DFT results

KMgHF2 (P4mm)
functional: the Bethe-Salpeter equation (on r2SCAN's bands)
ΔE_ST: 436.7 meV
E_b^BSE (lowest singlet exciton): 0.782 eV

KCd3Cl7·4H2O (P2_1/m)
functional: the Bethe-Salpeter equation (on r2SCAN's bands)
ΔE_ST: 253.2 meV
E_b^BSE (lowest singlet exciton): 0.709 eV
energy spacing from the lowest singlet exciton (S_1) to the first nondark one: 105 meV

Zr2HS3Br3 (Cm)
functional: the Bethe-Salpeter equation (on r2SCAN's bands)
ΔE_ST: 110.9 meV
E_b^BSE (lowest singlet exciton): 0.490 eV
splitting between the lowest singlet and the lowest bright exciton: 203 meV

NH4Cl3 (Pnma)
functional: the Bethe-Salpeter equation (on r2SCAN's bands)
ΔE_ST: 774.4 meV
E_b^BSE (lowest singlet exciton): 2.692 eV
splitting between the lowest singlet and the lowest bright exciton: 1766 meV
energy spacing from the lowest singlet exciton (S_1) to the first nondark one: 1733 meV

Cs3RhClF5 (C2/m)
functional: the Bethe-Salpeter equation (on r2SCAN's bands)
ΔE_ST: 583.8 meV
E_b^BSE (lowest singlet exciton): 3.821 eV
energy spacing from the lowest singlet exciton (S_1) to the first nondark one: 3109 meV

NbBr2F2 (Immm)
functional: the Bethe-Salpeter equation (on r2SCAN's bands)
ΔE_ST: 470.7 meV
E_b^BSE (lowest singlet exciton): 1.742 eV

Na2Si3O7 (P21/c)
functional: the Bethe-Salpeter equation (on r2SCAN's bands)
ΔE_ST: 179.8 meV
E_b^BSE (lowest singlet exciton): 1.190 eV
splitting between the lowest singlet and the lowest bright exciton: 3 meV
energy spacing from the lowest singlet exciton (S_1) to the first nondark one: 3 meV

K3RhH4F10 (P-1)
functional: the Bethe-Salpeter equation (on r2SCAN's bands)
ΔE_ST: 608.1 meV
E_b^BSE (lowest singlet exciton): 4.860 eV
energy spacing from the lowest singlet exciton (S_1) to the first nondark one: 3915 meV